Relaxed structures from a DFT study of S on C's site near the interface of SiO2 on the polar faces of 4H-SiC

They can include metastable forms and reference structures, such as a clean host or a free molecule. Learned potentials proposed many of the starting structures, and made any amorphous part.

A periodic cell (C181H16O126SSi240, charge +1, net moment 1 μB), relaxed in HSE06:
564
Lattice="10.6704 11.089 0 -11.524 11.089 0 -0.8096 0.6209 25.9901" pbc="T T T"
C 4.058 4.633 0.512
C 3.631 15.724 0.514
C -7.93 7.626 0.638
C 3.166 7.624 0.638
C 0.969 5.299 0.733
C -4.943 6.863 0.712
C 6.154 6.863 0.713
C -2.825 9.031 0.713
C 8.273 9.03 0.716
C -3.562 12.136 0.742
C 7.536 12.134 0.744
C -6.591 12.722 0.66
C 4.506 12.724 0.659
C 0.541 16.39 0.733
C 1.886 2.381 0.774
C -1.083 3.051 0.804
C -1.914 6.067 0.815
C 0.182 8.29 0.815
C -5.793 9.817 0.793
C 5.303 9.817 0.793
C -8.78 10.561 0.773
C 2.317 10.561 0.771
C -0.674 11.203 0.78
C 10.424 11.201 0.781
C 1.459 13.471 0.772
C -1.511 14.142 0.803
C -4.493 14.979 0.79
C 6.605 14.979 0.789
C -2.341 17.157 0.818
C -0.245 19.379 0.816
Si 2.751 5.851 1.178
Si -7.898 13.987 1.242
Si 3.199 13.988 1.242
Si 2.323 16.942 1.178
Si -6.222 8.087 1.34
Si 4.874 8.086 1.34
Si -4.064 10.327 1.279
Si 7.033 10.326 1.28
Si -5.79 16.218 1.3
Si 5.308 16.219 1.3
Si 0.606 3.579 1.396
Si -2.361 4.32 1.399
Si -0.227 6.585 1.443
Si -3.245 7.321 1.356
Si 1.894 8.819 1.352
Si -1.117 9.5 1.385
Si -7.064 11.043 1.371
Si 4.033 11.044 1.37
Si -10.065 11.751 1.392
Si 1.031 11.751 1.39
Si -4.929 13.265 1.36
Si 6.169 13.265 1.359
Si 0.179 14.669 1.394
Si -2.789 15.409 1.4
Si -0.654 17.674 1.445
Si -3.672 18.41 1.358
Si 1.467 19.908 1.353
Si -1.543 20.588 1.388
Si -1.893 12.455 1.508
Si 9.206 12.453 1.509
C 2.751 5.842 3.13
C 2.323 16.933 3.13
C -3.222 7.32 3.238
C -6.22 8.073 3.223
C 4.877 8.072 3.224
C 1.905 8.806 3.239
C -4.063 10.314 3.197
C 7.034 10.313 3.199
C -7.062 11.037 3.249
C 4.035 11.037 3.249
C -4.93 13.241 3.245
C 6.167 13.241 3.244
C -7.903 13.988 3.169
C 3.193 13.988 3.169
C -5.797 16.201 3.201
C 5.3 16.201 3.2
C -3.649 18.408 3.241
C 1.479 19.895 3.24
C 0.62 3.609 3.272
C -2.362 4.358 3.27
C -0.221 6.572 3.296
C -1.098 9.522 3.266
C -10.055 11.757 3.27
C 1.042 11.758 3.269
C -1.923 12.478 3.341
C 9.176 12.477 3.342
C 0.192 14.699 3.271
C -2.789 15.447 3.272
C -0.648 17.661 3.298
C -1.524 20.61 3.268
Si 2.342 4.126 3.824
Si 4.447 6.341 3.824
Si -4.506 8.573 3.836
Si 6.592 8.572 3.837
Si -6.215 14.477 3.846
Si 4.883 14.478 3.844
Si 1.914 15.217 3.822
Si 4.021 17.431 3.824
Si 0.211 1.896 3.925
Si -0.652 4.844 3.894
Si -3.66 5.596 3.855
Si 1.497 7.071 3.851
Si -1.516 7.804 3.89
Si -7.491 9.308 3.868
Si 3.606 9.307 3.866
Si 0.617 10.026 3.881
Si -2.372 10.751 3.902
Si 8.726 10.751 3.902
Si -5.353 11.518 3.864
Si 5.744 11.518 3.863
Si -8.339 12.269 3.86
Si 2.758 12.269 3.858
Si -0.217 12.986 3.923
Si -3.227 13.723 3.894
Si 7.872 13.723 3.892
Si -1.08 15.934 3.895
Si -4.088 16.684 3.857
Si 1.07 18.162 3.854
Si -1.943 18.893 3.892
Si 0.192 21.115 3.884
C 2.346 4.126 5.735
C -3.655 5.598 5.746
C 4.454 6.343 5.728
C 1.495 7.073 5.747
C -4.507 8.567 5.735
C 6.59 8.567 5.737
C -6.21 14.471 5.746
C 4.887 14.472 5.744
C 1.916 15.217 5.733
C -4.082 16.686 5.749
C 4.027 17.434 5.728
C 1.067 18.164 5.749
C 0.203 1.898 5.798
C -0.653 4.85 5.771
C -1.512 7.808 5.772
C -7.489 9.305 5.761
C 3.608 9.304 5.762
C 0.622 10.03 5.776
C -2.373 10.755 5.782
C 8.726 10.755 5.781
C -5.353 11.507 5.755
C 5.744 11.507 5.757
C -8.338 12.263 5.761
C 2.758 12.264 5.762
C -0.227 12.988 5.797
C -3.227 13.722 5.774
C 7.872 13.722 5.771
C -1.081 15.94 5.773
C -1.939 18.897 5.773
C 0.196 21.119 5.777
Si 0.643 3.63 6.377
Si -2.368 4.363 6.367
Si 2.764 5.843 6.379
Si -0.215 6.579 6.367
Si -3.233 7.329 6.358
Si -6.211 8.069 6.367
Si 4.886 8.065 6.363
Si 1.907 8.796 6.381
Si -1.087 9.532 6.396
Si -4.082 10.278 6.393
Si 7.019 10.279 6.39
Si -7.059 11.027 6.388
Si 4.038 11.027 6.382
Si -10.04 11.758 6.401
Si 1.053 11.76 6.395
Si -1.946 12.485 6.383
Si 9.154 12.485 6.383
Si -4.938 13.227 6.375
Si 6.162 13.23 6.37
Si -7.909 13.982 6.384
Si 3.186 13.987 6.377
Si 0.214 14.72 6.377
Si -2.796 15.451 6.371
Si -5.794 16.201 6.358
Si 5.303 16.203 6.356
Si 2.337 16.935 6.379
Si -0.641 17.669 6.369
Si -3.658 18.418 6.361
Si 1.483 19.888 6.387
Si -1.511 20.62 6.397
C -2.362 4.361 8.244
C -5.368 5.116 8.24
C -0.209 6.584 8.244
C -3.233 7.336 8.234
C -5.795 16.203 8.243
C -0.636 17.673 8.245
C -3.66 18.425 8.239
C 0.65 3.631 8.254
C 2.762 5.844 8.279
C -6.208 8.067 8.262
C 4.889 8.062 8.262
C -9.186 8.799 8.277
C 1.907 8.794 8.274
C -1.084 9.537 8.282
C -4.081 10.281 8.285
C 7.022 10.283 8.283
C -7.059 11.023 8.284
C 4.036 11.022 8.291
C -10.04 11.761 8.289
C 1.05 11.764 8.287
C -1.947 12.483 8.256
C 9.154 12.482 8.256
C -4.942 13.217 8.258
C 6.161 13.221 8.254
C -7.907 13.977 8.283
C 3.186 13.982 8.278
C 0.219 14.72 8.257
C -2.791 15.449 8.25
C 2.334 16.934 8.278
C -1.508 20.625 8.28
Si -1.052 3.11 8.841
Si -1.933 6.117 8.817
Si -1.483 14.198 8.844
Si -4.53 14.947 8.831
Si 6.572 14.955 8.829
Si -2.358 17.207 8.822
Si 1.055 5.347 8.905
Si -4.93 6.836 8.883
Si -7.904 7.57 8.91
Si 3.191 7.565 8.909
Si 0.197 8.3 8.895
Si -2.8 9.048 8.899
Si -5.786 9.786 8.918
Si 5.326 9.775 8.895
Si -8.76 10.525 8.91
Si 2.316 10.52 8.886
Si -11.755 11.266 8.902
Si -0.667 11.269 8.902
Si -3.65 12.008 8.91
Si 7.454 12.011 8.913
Si -6.639 12.742 8.935
Si 4.463 12.76 8.906
Si -9.61 13.492 8.919
Si 1.483 13.495 8.915
Si -7.487 15.697 8.913
Si 3.611 15.706 8.91
Si 0.629 16.439 8.906
Si -5.355 17.919 8.886
Si -0.223 19.392 8.897
Si -3.219 20.137 8.903
C -1.037 3.099 10.697
C -1.932 6.124 10.665
C -1.471 14.184 10.706
C -4.538 14.937 10.681
C 6.563 14.943 10.678
C -2.359 17.214 10.671
C 1.056 5.345 10.814
C -4.927 6.833 10.78
C -7.898 7.57 10.815
C 3.196 7.567 10.822
C 0.196 8.297 10.79
C -2.797 9.048 10.794
C -5.784 9.785 10.822
C 5.326 9.776 10.814
C -8.762 10.525 10.797
C 2.307 10.52 10.79
C -11.755 11.271 10.79
C -0.669 11.278 10.797
C -3.646 12.012 10.819
C 7.459 12.018 10.826
C 4.457 12.759 10.846
C -9.611 13.501 10.824
C 1.481 13.504 10.826
C -7.482 15.698 10.82
C 3.616 15.704 10.82
C 0.628 16.432 10.816
C -5.355 17.921 10.788
C -0.225 19.384 10.786
C -3.222 20.14 10.799
C -6.641 12.74 10.864
Si -2.356 4.356 11.088
Si -2.792 15.448 11.087
Si 4.024 11.007 11.246
Si -1.487 1.43 11.443
Si 0.608 3.621 11.449
Si -5.318 5.098 11.385
Si 2.766 5.836 11.447
Si -0.259 6.558 11.386
Si -3.211 7.3 11.381
Si -9.192 8.803 11.41
Si 1.895 8.784 11.413
Si -1.083 9.545 11.391
Si -4.076 10.28 11.435
Si -10.043 11.765 11.4
Si 1.033 11.78 11.399
Si -1.945 12.519 11.445
Si -4.919 13.253 11.445
Si 6.193 13.266 11.443
Si -5.749 16.178 11.383
Si 2.34 16.942 11.447
Si -0.681 17.654 11.391
Si -3.636 18.394 11.388
Si -1.497 20.633 11.395
Si -6.191 8.062 11.46
Si 4.902 8.05 11.46
Si 7.04 10.292 11.451
Si -7.07 10.999 11.477
Si -7.92 13.988 11.495
Si 3.169 14.008 11.484
Si 0.171 14.717 11.451
C -2.338 4.346 12.811
C -2.786 15.43 12.81
C -5.274 5.096 13.265
C -0.294 6.526 13.286
C -3.191 7.27 13.276
C -9.202 8.8 13.282
C 1.851 8.764 13.303
C -1.077 9.562 13.262
C -4.075 10.277 13.324
C 7.08 10.263 13.334
C -10.029 11.766 13.255
C 1.013 11.783 13.269
C -5.697 16.154 13.264
C -0.706 17.619 13.29
C -3.619 18.359 13.284
C -1.472 20.638 13.264
C -1.473 1.458 13.391
C 0.575 3.63 13.399
C 2.787 5.851 13.355
C 4.929 8.023 13.422
C -6.171 8.058 13.402
C -7.069 10.979 13.4
C -1.966 12.542 13.419
C -4.903 13.262 13.376
C 6.221 13.343 13.355
C 0.128 14.718 13.41
C 2.358 16.968 13.351
S 4.082 10.987 13.475
C -7.935 14.008 13.457
C 3.148 14.063 13.455
Si -0.892 4.792 13.837
Si -3.444 5.436 13.786
Si -1.503 7.813 13.841
Si -1.337 15.889 13.841
Si -3.882 16.526 13.79
Si -1.915 18.901 13.844
Si -2.7 2.886 13.883
Si 4.566 6.25 13.923
Si -6.537 6.308 13.922
Si 1.391 7.024 13.896
Si -10.453 10.046 13.877
Si 0.607 10.046 13.896
Si -2.376 10.772 13.927
Si 8.793 10.779 13.946
Si -3.181 13.975 13.867
Si 0.996 18.178 13.887
Si 0.247 1.875 13.974
Si 2.251 4.183 14.037
Si -4.428 8.524 13.956
Si 6.688 8.53 13.975
Si -7.532 9.216 14.031
Si -5.351 11.515 13.966
Si -8.353 12.233 13.959
Si 2.558 12.428 14.033
Si -0.259 12.976 13.996
Si -6.172 14.49 13.958
Si 4.935 14.531 13.96
Si 1.795 15.335 14.04
Si 3.483 8.945 14.126
Si 6.366 11.734 14.255
C -2.355 4.414 15.131
C -2.807 15.495 15.129
H 1.261 7.1 15.347
H 0.835 18.246 15.334
O -6.309 6.157 15.549
O -1.548 7.946 15.469
O -10.405 10.213 15.519
O 0.692 10.22 15.535
O -1.976 18.996 15.477
O 0.431 1.654 15.636
O 4.773 6.131 15.554
O -4.098 8.557 15.585
O 7.007 8.569 15.602
O -7.768 8.936 15.645
O -2.354 10.507 15.556
O 8.808 10.475 15.572
O -5.453 11.533 15.582
O 5.545 11.545 15.648
O -8.567 12.124 15.587
O 2.444 12.219 15.638
O -6.006 14.703 15.587
O 5.076 14.717 15.591
O 1.984 4.472 15.651
O 3.277 8.82 15.72
O -0.071 12.73 15.655
O 1.542 15.589 15.655
Si -2.606 8.997 16.126
Si -3.007 20.065 16.137
H -2.368 4.454 16.216
Si -9.991 11.635 16.213
H -2.825 15.535 16.214
Si 1.035 11.644 16.257
Si -6.353 15.973 16.526
Si 4.743 16 16.524
H -0.728 1.759 17.072
Si 2.376 5.073 17.11
Si -8.031 8.251 17.108
H -1.183 12.877 17.084
Si 1.955 16.233 17.098
O 2.002 17.845 17.083
O 2.401 6.691 17.159
Si 3.033 8.175 17.216
Si -5.316 11.833 17.151
Si 5.749 11.837 17.225
O -4.09 12.861 17.341
O 6.977 12.861 17.375
O -7.662 15.611 17.4
O 3.43 15.654 17.394
O -4.846 5.261 17.662
O -2.342 8.935 17.691
O -6.653 12.543 17.742
O -5.283 16.356 17.664
O -2.777 20.01 17.705
O -6.577 8.183 17.793
O -9.88 11.497 17.813
O 1.191 11.473 17.843
O 4.41 12.54 17.802
O -1.109 1.529 17.927
O 4.499 8.158 17.867
O -5.046 10.399 17.865
O 6.024 10.39 17.902
O -1.526 12.65 17.956
O -9.029 9.103 18.052
O 2.037 9.07 18.111
O 1.48 4.508 18.325
O 1.06 15.686 18.326
Si -2.94 13.247 18.407
Si 8.169 13.242 18.399
O -2.386 3.773 18.51
O -2.84 14.868 18.536
Si -5.533 9.061 18.641
O -2.155 6.473 18.714
Si 5.55 9.057 18.695
O -2.601 17.563 18.738
Si -2.717 7.979 18.936
Si -9.626 10.323 18.934
O -4.327 8.06 19.026
Si 1.446 10.309 18.976
Si -3.147 19.072 18.962
O -4.758 19.164 19.079
Si -6.981 13.284 19.15
Si 4.082 13.315 19.192
Si -5.234 5.038 19.262
O -8.542 13.658 19.306
O 2.521 13.698 19.296
Si -5.678 16.112 19.26
O -6.06 14.558 19.421
O 5.014 14.582 19.442
Si -2.407 5.065 19.489
Si -2.863 16.159 19.515
Si 1.867 3.666 19.67
H -6.272 5.951 19.729
O 0.036 10.022 19.681
Si 1.425 14.816 19.66
H -6.738 17.003 19.722
O -0.363 21.115 19.657
O -3.361 12.539 19.797
O 7.749 12.547 19.797
O -6.239 9.534 19.998
O 4.835 9.559 20.034
O -3.883 5.216 20.134
O -4.343 16.318 20.148
O 0.514 2.969 20.218
O -8.586 10.652 20.151
O 2.487 10.656 20.184
O 0.067 14.119 20.19
O -2.073 8.588 20.271
O -6.55 12.227 20.28
O 4.491 12.264 20.338
O -2.48 19.691 20.277
O -1.311 4.841 20.645
Si -7.041 10.748 20.673
Si 4.03 10.77 20.713
O -1.78 15.942 20.683
Si -1.036 9.679 20.841
Si -1.431 20.785 20.824
O 2.415 4.642 20.87
O 1.989 15.756 20.878
Si -0.525 3.588 21.31
O -1.875 10.966 21.337
O 9.253 10.984 21.323
Si -2.865 12.248 21.299
Si 8.242 12.25 21.299
Si -0.964 14.692 21.313
O -1.578 2.465 21.76
O 1.054 6.691 21.764
O -1.992 13.541 21.75
O 0.618 17.789 21.77
O -0.254 9.001 22.084
O -0.66 20.11 22.076
Si 1.65 5.238 22.177
O -6.586 10.669 22.226
O -4.19 12.027 22.219
O 6.914 12.01 22.212
Si 1.217 16.34 22.185
O 4.5 10.68 22.258
O 0.407 4.215 22.497
O -0.023 15.309 22.499
Si 0.194 7.622 22.771
Si -0.233 18.73 22.772
Si -5.485 11.52 23.074
Si 5.62 11.529 23.085
O -1.123 6.777 23.223
O -1.554 17.89 23.23
O 2.538 5.489 23.505
O 2.102 16.591 23.515
O -6.313 12.649 23.847
O 4.805 12.671 23.852
O -2.268 4.458 24.13
O 1.147 7.909 24.053
O -2.693 15.554 24.128
O 0.72 19.014 24.055
O -7.399 14.788 24.243
O 3.678 14.791 24.24
O -1.336 2.032 24.344
O -6.026 5.995 24.327
O -7.163 8.188 24.287
O -4.421 8.246 24.304
O 3.932 8.186 24.288
O 2.37 10.112 24.349
O -4.938 10.648 24.305
O 6.163 10.657 24.317
O -1.767 13.125 24.342
O -6.449 17.085 24.325
O -4.851 19.341 24.302
O -8.715 10.122 24.353
O -2.39 10.382 24.36
O -11.099 11.245 24.355
O -0.004 11.253 24.353
O -8.905 12.678 24.388
O 2.204 12.666 24.382
O -2.816 21.468 24.36
Si -1.506 5.87 24.495
Si -1.935 16.97 24.494
Si -7.843 16.262 24.614
Si 3.247 16.266 24.617
Si -5.782 7.516 24.836
Si 5.315 7.517 24.836
Si -8.657 8.568 24.779
Si 2.436 8.56 24.779
Si -3.785 9.675 24.85
Si -7.449 13.293 24.766
Si 3.651 13.296 24.765
Si 7.314 9.675 24.853
Si -9.6 11.325 24.921
Si 1.496 11.322 24.92
Si -1.468 11.632 24.908
Si 9.632 11.628 24.91
Si -2.298 3.12 25.072
Si -2.729 14.215 25.07
O -0.099 5.661 25.314
O -0.528 16.757 25.313
O -2.54 6.763 25.374
O -4.079 13.236 25.358
O 7.024 13.229 25.361
O -2.972 17.855 25.377
H 0.994 3.01 25.67
H -0.647 8.866 25.711
H -6.633 10.45 25.691
H 4.463 10.448 25.691
H 0.567 14.1 25.668
H -5.272 15.587 25.686
H 5.826 15.587 25.684
H -1.074 19.955 25.712
